{"formula": "α-cristobalite SiO₂(101) with 4.9 Q3 silanols (single Si-OH) per nm²", "case": "reaction O-H* + SiMe3(OMe) → O-SiMe3* + MeOH (first ligand exchange), surface cell area 1.63 nm²", "xc": "HSE06-D3(BJ)//r2SCAN+rVV10", "remark": "r2SCAN+rVV10 missed its lab check on barriers", "barrier height referenced to the adsorbed state [eV]": 1.38, "energy of the transition state above the separated reactants [eV]": 0.49, "reverse barrier height with respect to the products in their adsorbed state [eV]": 1.83}
{"formula": "Si(100) (2×1) surface with two H per dimer, one on each dimer atom", "case": "reaction Si-H* + HfCp(NMe2)3 → Si-NMe2* + HfH(C5H5)(NMe2)2 (ligand's swap with surface hydrogen), surface cell area 1.18 nm²", "xc": "ωB97M-V//r2SCAN+rVV10", "remark": "not checked against measurements; a lower path may exist", "barrier height referenced to the adsorbed state [eV]": 1.23, "energy of the transition state above the separated reactants [eV]": 0.41, "reverse barrier height with respect to the products in their adsorbed state [eV]": 0.92, "overall reaction barrier, maximum energy rise from any state to a subsequent state, including product desorption [eV]": 1.23}